Calculated properties

Formula, Space group, Case, Functional, Remark, Result
K₂TeO₄, No. 139, on the lattice of Rb2TeO4, PBEsol, -, harmonic mean of the directional hole effective masses 2.353 m0; G_H 28.69 GPa; VRH-averaged elastic modulus E 62.13 GPa; elastic stiffness constant C11 168.9 GPa; elastic stiffness constant C12 9.08 GPa
lithium gold bromide LiAuBr₂, No. 166, -, r2SCAN+D3(BJ), -, harmonic mean of the directional hole effective masses 1.342 m0
C6H6O7, P212121, at 0.5 GPa, TASK, doubtful, harmonic mean of the directional hole effective masses 7.841 m0
titanium chloride TiCl₂, No. 42, +0.5% biaxial strain in the (010) plane, LDA, doubtful, harmonic mean of the directional hole effective masses 1.237 m0
PbCdSeTe, P3m1, -, PBEsol, -, harmonic mean of the directional hole effective masses 0.369 m0
LiNbO3-type ZnSnO₃, -, -, r2SCAN, -, harmonic mean of the directional hole effective masses 2.288 m0
barium zirconium oxide BaZrO₃, No. 140, -, WC, doubtful, harmonic mean of the directional hole effective masses 1.304 m0
LiSb₃O₈, No. 12, -, mBEEF, doubtful: it relaxed to a cell whose proportions differ from the given one's by over 8%, harmonic mean of the directional hole effective masses 2.561 m0